interstitial H atom near the interface of a HfO2 layer on Ge(001), 1.2 Å into the Ge from interface 2, the lower (001) face of Ge against HfO2, bonded to 1 O at charge +1, bonded to 1 O at charge -1 | HSE06 hybrid DFT (remark: one site in one model; one charge is only metastable; includes a wider rearrangement of the stack; its depth differs with its charge; this method missed its lab check) | ε(+1/0) − E_VBM, Ge: 0.94 eV | trap level depth Ec − Et for the +1/0 transition, relative to Ec of germanium: -0.28 eV | +1/0 trap level above the valence band edge of amorphous HfO2: 2.74 eV | (+1/0) charge transition level below the CBM of amorphous HfO2: 2.81 eV
Ge dangling bond (backed by three O) with P in place of the Ge near the interface of GeO2 on Ge(001), depth in a-GeO2 = 3.6 Å, relative to interface 2 | TASK (remark: one site in one model; one charge is only metastable; the same calculation in HSE06 missed its lab check) | ε(+1/0) − E_VBM, Ge: -0.84 eV
interstitial H near the interface of Al2O3 on Ge(001), 4.6 Å into the amorphous Al2O3 from interface 1, the upper (001) face of Ge against Al2O3, bonded to 1 O at charge +1, bonded to 2 Al at charge -1 | TASK (remark: one site in one model; one charge is only metastable; includes a wider rearrangement of the stack; the same calculation in HSE06 missed its lab check) | ε(+1/-1) − E_VBM, Ge: 1.77 eV
interstitial H atom near the interface of a SiO2 layer on Ge(001), 7.2 Å into Ge from interface 2, 2 Ge bonds at q = +1, 1 Ge bonds at q = -1 | HISS (remark: one site in one model; the same calculation in HSE06 missed its lab check) | ε(+1/-1) − E_VBM, Ge: 0.59 eV